First-principles data

At the PBEsol level, monoclinic ordered Pd4Te0.5Se0.5 (C2) shows a calculated band gap of 0.00 eV.
At the r²SCAN+rVV10 level, monoclinic Al1 B2 N3 (C2/m) (pressurized to 1 GPa) shows a calculated band gap of 3.36 eV.
At the HSE06+D3(BJ) level, trigonal Pt2 S2 Se4 Sn1 (P3m1) (uniaxially strained by +1.5% along [0001]) shows a calculated band gap of 0.00 eV.
According to PBEsol, MnPd4In5 (P4/mmm) has a calculated band gap of 0.00 eV.